First-principles data

OH-terminated amorphous HfO2 (6.7 OH nm⁻²), reaction O-H* + SiMe2(C2H4CF3)(NMe2) → O-SiMe2(C2H4CF3)* + HNMe2 (SiMe2(C2H4CF3)(NMe2) = (dimethylamino)dimethyl(3,3,3-trifluoropropyl)silane), 1.19 nm² supercell by HSE06-D3(BJ)//r2SCAN+rVV10 (remark: not checked against measurements; one patch of a glass that a learned potential made) -> reaction energy (from the separated reactants to the separated products) -1.41 eV
TiN(100) (clean surface), reaction RuCpEt(CO)2 → Ru(C5H5)(CO)2* + Et* (RuCpEt(CO)2 = dicarbonyl(cyclopentadienyl)(ethyl)ruthenium) at a full inhibitor layer of acetylacetone (enol) (bound by Hacac → C5H7O2* + ½ H2; 3.4 per nm²), less one molecule per cell,, 1.78 nm² supercell by optB88-vdW//r2SCAN+rVV10 (remark: not checked against measurements) -> reaction energy (from the separated reactants to the adsorbed products) -0.94 eV
1 ML H(fcc)/Ru(0001), reaction MoOCl4 → MoOCl3* + Cl*, 1.01 nm² supercell by rev-vdW-DF2//r2SCAN+rVV10 (remark: not checked against measurements) -> reaction energy (from the separated reactants to the adsorbed products) -0.16 eV
clean Cu(111), reaction Ru(tmm)(CO)3 → Ru(tmm)(CO)2* + CO* (Ru(tmm)(CO)3 = tricarbonyl(trimethylenemethane)ruthenium), 0.88 nm² supercell by r2SCAN+rVV10 (remark: not checked against measurements) -> reaction energy (from the separated reactants to the adsorbed products) -1.67 eV
amorphous SiO2 with 4.1 OH per nm², reaction O-H* + MoO2Cl2 → O-MoO2Cl* + HCl at a full inhibitor layer of (dimethylamino)dimethyl(3,3,3-trifluoropropyl)silane (bound by SiMe2(C2H4CF3)(NMe2) + H* → SiC5H10F3* + C2H7N; 2.1 per nm²), 1.45 nm² cell by r2SCAN+rVV10 (remark: not checked against measurements; one patch of a glass that a learned potential made; the slab has a lower form) -> reaction energy (from the separated reactants to the adsorbed products) 0.15 eV, reaction energy (from the separated reactants to the separated products) 0.49 eV
W(110) with a (2×1) array of threefold-coordinated O adatoms at a coverage of 0.5 ML, reaction HfCl4 → HfCl3* + Cl* at a full inhibitor layer of (dimethylamino)trimethylsilane (bound by SiMe3(NMe2) → SiC3H9* + C2H6N*; 1.2 per nm²), 1.70 nm² supercell by rev-vdW-DF2//r2SCAN+rVV10 (remark: not checked against measurements) -> reaction energy (from the separated reactants to the adsorbed products) -1.16 eV
Si(100)-(2×1), with one H on each dimer atom, carrying the product of Si-H* + Ru(dmpd)2 → Si-Ru(dmpd)* + Hdmpd (with further changes of bonds), reaction RuH(dmpd)* + H2 → RuH2* + Hdmpd, 1.18 nm² cell by HSE06-D3(BJ)//r2SCAN+rVV10 (remark: not checked against measurements; other bonds change too; the precursor's own reaction is doubtful) -> reaction energy (from the separated reactants to the adsorbed products) -0.09 eV, reaction energy (from the separated reactants to the separated products) 1.59 eV, desorption energy of the gaseous product 1.68 eV
distorted cubic TaN(100), bare, reaction SiMe3(NMe2) → SiMe3* + NMe2* (SiMe3(NMe2) = (dimethylamino)trimethylsilane), 1.54 nm² supercell by optB88-vdW//r2SCAN+rVV10 (remark: not checked against measurements; a structure isn't fully relaxed; its electronic state is in doubt; the ideal slab's distortion is peculiar to this cell) -> reaction energy (from the separated reactants to the adsorbed products) -1.33 eV
wurtzite CoO(0001) with 5.7 bridging OH per nm² (a model of cobalt's native oxide), reaction HfCl4 → HfCl3* + Cl* at a full inhibitor layer of (dimethylamino)trimethylsilane (bound by SiMe3(NMe2) + H* → SiC3H9* + C2H7N; 2.8 per nm²), 1.40 nm² cell by HSE06-D3(BJ)//r2SCAN+rVV10 (remark: not checked against measurements; a product has no bond to the surface, and might desorb; a surface atom is drawn up, over an unknown barrier) -> reaction energy (from the separated reactants to the adsorbed products) -0.43 eV
Mo(110) with a (2×1) array of threefold-coordinated O adatoms at a coverage of 0.5 ML, reaction MoCl5 → MoCl4* + Cl*, 1.12 nm² supercell by rev-vdW-DF2//r2SCAN+rVV10 (remark: not checked against measurements) -> reaction energy (from the separated reactants to the adsorbed products) -3.62 eV